At the GGA-PBEsol level, TaSi3C2Ge2 [P-4m2, #115] shows a volume of 14 Å³ per atom.
At the PET-OMat-S (machine-learned potential) level, CsTcF6 [R-3m, #166] ((0001) biaxial strain, ε = +1.5%) shows an E_strain of 0.444 meV per atom and a mean in-plane stress σ_∥ (positive = tensile) of 0.213 GPa.
According to GGA-PBEsol, PbCd4S5 [I4/mmm, #139] has a density of states N(E) averaged over approximately E_F ± 0.2 eV of 0.081 states/eV per atom.
According to SevenNet-0 (machine-learned potential), CaLaN [P4/nmm] (remark: doubtful: it relaxed to a cell whose proportions differ from the given one's by over 8%) has a volume of 31 Å³ per atom.
At the HLE17 level, alpha-Fe2O3 [R-3c] (at 2.5 GPa) (remark: doubtful: the result may owe much to the strain of another method's geometry) shows a density of states N(E) averaged over approximately E_F ± 0.2 eV of 0.387 states/eV per atom, a spin polarization near E_F of -2.83 % and a maximum spin magnetic moment on a single atom of 4.044 μB. When Fe2O3 (α, corundum, R-3c) at ambient pressure is measured, the ordered moment is 5 μB (for Fe, approximate, neutron diffraction).
At the HSE level, LaPd4Al3 [C2/m, #12] ((0001) biaxial strain, ε = +2%) shows a computed E_g of 0.0 eV.
According to SG4, HgZrF6 [P-31c, #163] (remark: doubtful: it relaxed to a cell whose proportions differ from the given one's by over 8%) has a computed E_g of 3.9 eV.
According to MACE-MPA-0 (machine-learned potential), Nb8Ti3AlMo4 [Pm-3m] has a compression modulus of 159 GPa.
According to r²SCAN, Hf2GeSi2 [P4/mbm] has a density of states N(E) averaged over approximately E_F ± 0.2 eV of 0.643 states/eV per atom.
At the PET-OMat-S (machine-learned potential) level, KTlBiH [P3m1] shows an E_f of -0.1 eV per atom.
At the PET-OMAD-S (machine-learned potential) level, ScAuSn5 [P4/mmm, #123] shows a volume of 24 Å³ per atom.
At the HSE level, Na3InCl6 [R3, #146] (external pressure of 3 GPa) shows an a of 6.704 Å, a lattice parameter c of 17.76 Å, a mass density of 2.858 g/cm³, an avg. NN distance r_NN of 2.552 Å, a minimum distance from In to its nearest neighbors of 2.492 Å and a maximum first-shell In–neighbour separation r_max of 2.523 Å.